1. F substituting for O in a TiN(001)/monoclinic HfO₂(010)/TiN(001) stack carrying 7.5 extra O atoms per nm², 7.4 Å from the electrode's outer plane at interface 1, in the monoclinic HfO2, at a site bonded to 3 Hf, 9.4×10¹³ per cm²: DFT-HSE06 (remark: one site in one model) defect charge state with EF aligned to the electrode Fermi level 1 e, ΔN_Bader of the electrode due to the defect (positive for electrons gained) 0.38, d(F–Hf), shortest bond of the F atom 2.15 Å, net Bader charge of the F atom -0.82 e
2. the reaction AlH(CH3)2Cl* → AlH(CH3)Cl* + CH3* on Al/Rh-terminated RhAl(110): harmonic transition-state theory on rev-vdW-DF2 (remark: this method missed its lab check on barriers; only an estimate, as no saddle converged) log10 of the reverse rate constant in s⁻¹ at 300 °C, per site at unit coverages 11.0
3. Pt [Fm-3m], interstitial Cl, most stable site, Cl next to 4 Pt: DFT-r2SCAN (remark: run without spin, though r2SCAN would give the crystal moments) lowest of the three local vibrational mode energies of Cl (host atoms fixed) 50 meV, ħω_2 of Cl in the frozen host (ω1 ≤ ω2 ≤ ω3) 50 meV, highest Cl vibrational frequency ħω in the rigid-lattice approximation 50 meV
4. Zr segregated at the Σ5 (210)[001] symmetric tilt grain boundary in bcc Mo, one solute atom per 0.89 nm²: RPBE (remark: only its sign in r2SCAN was checked against measurements) Rice-Wang change in work of separation per solute atom, solute left in its as-cleaved position (negative if embrittling) -0.28 eV